| Formula | Space group | Case | Functional | Result |
|---|---|---|---|---|
| WSi | P2<sub>1</sub>3, No. 198 | at the lattice parameters of CrSi | HSE06 | electronic density of states near the Fermi level (within about 0.2 eV) 0.347 states/eV per atom |
| Ga<sub>2</sub>ZnCu<sub>2</sub>Mg | P-3m1, No. 164 | at the lattice parameters of MgIr<sub>2</sub>ZnGa<sub>2</sub> | PBEsol | electronic density of states near the Fermi level (within about 0.2 eV) 0.275 states/eV per atom; Drude plasma energy ħω_p averaged over directions 7.391 eV; basal-plane Drude plasma energy ħω_p 7.089 eV; c-axis unscreened plasma energy 7.961 eV; ⟨ρλ⟩ (orientational average) 9.741 10⁻¹⁶ Ω m²; in-plane ρλ product 10.41 10⁻¹⁶ Ω m² |
| AlIn<sub>3</sub>P<sub>3</sub>As | Cm, No. 8 | - | HSE06 | computed E<sub>g</sub> (direct) 1.535 eV |
| Li<sub>2</sub>NaAs | R3m, No. 160 | at the lattice parameters of NaLi<sub>2</sub>P | HSE06 | computed E<sub>g</sub> (direct) 0.884 eV |
| L12 GaFe<sub>3</sub> | Pm-3m, No. 221 | biaxially strained by +2% in the (001) plane, cell otherwise fixed | LAK | magnetic moment per atom 2.0 Bohr magnetons per atom |
| NbTiGe<sub>2</sub>Si<sub>2</sub> | C2, No. 5 | - | r²SCAN+rVV10+SOC | computed VBM–CBM gap 0.0 eV |
| Si2Sn | P4/nmm | - | r2SCAN | atomic volume 24 A^3/atom |
| CsCl-type RuV | - | +1.5% (110) biaxial strain | SevenNet-l3i5 (machine-learned potential) | strain energy 3.941 meV/atom; avg. in-plane stress (+ = tension) 3.030 GPa |
| CdMgO<sub>2</sub> | I-42d, No. 122 | - | PBEsol | atomic volume 14 A^3/atom |
| VClBr<sub>3</sub> | Pmn2<sub>1</sub>, No. 31 | 4 GPa | SCAN+rVV10 | magnetic moment per atom 0.2 Bohr magnetons per atom |
| Sc<sub>2</sub>O<sub>2</sub>Se | P-3m1, No. 164 | - | GAM | formation energy per atom -2.4 eV atom⁻¹ |
| CaIn2P2 | R-3m | - | HSE06 | computed E<sub>g</sub> (direct) 1.183 eV |